| Compound | Space group | Theory | Remark | Mean electron mass [m_e] |
|---|---|---|---|---|
| RbPbBi | P63mc | r2SCAN meta-GGA | doubtful | 0.23 |